| formula | space group | theory | phonon entropy Sph(50 K) [J/(mol K)] | phonon entropy Sph(100 K) [J/(mol K)] | phonon entropy Sph(200 K) [J/(mol K)] | phonon entropy Sph(298 K) [J/(mol K)] | phonon entropy Sph(600 K) [J/(mol K)] | phonon entropy Sph(1000 K) [J/(mol K)] |
|---|---|---|---|---|---|---|---|---|
| La2Ti2O5Se2 | C2/m | r²SCAN | 22 | 78 | 189 | 275 | 449 | 584 |
| MgCd4Te5 | I-4m2, no. 119 | r²SCAN+rVV10 | 101 | 213 | 363 | 458 | 630 | 756 |